DFT results

Crystal	Symmetry	System	Theory	Remark	Result
TaRu5Si4	P4/mmm	-0.75% biaxial strain in the (110) plane	SevenNet-0 (machine-learned potential)	-	atomic volume 13.3 Å3/atom
Nb3Au2	I4/mmm	-1.2% biaxial strain in the (001) plane	r2SCAN meta-GGA	-	ε⊥ (normal to the (001) plane) 1.238 %
Mg3TaPd4	P4/mmm	on the lattice of Mg3HfPd4	HSE06 hybrid DFT	-	calculated E_gap 0.00 eV
RbKMg2As2	P4mm	-	PET-OMat-S (machine-learned potential)	without LO-TO splitting	maximum zone-center phonon frequency (no LO-TO splitting) 282 cm^-1
SbP3	R3	-	r²SCAN+rVV10	-	calculated smallest direct gap 1.075 eV
GeSi4C4Sn	I-4	-0.75% uniaxial strain along [001]	HSE06 hybrid DFT	-	calculated smallest direct gap 1.922 eV
CuAlGe2O6	R3	at 8 GPa	HSE06 hybrid DFT	-	calculated E_gap 2.12 eV
Ag2CdSiSeTe3	Cm	-1.2% biaxial strain in the (100) plane	DFT (PBEsol)	without LO-TO splitting	maximum zone-center phonon frequency (no LO-TO splitting) 375 cm^-1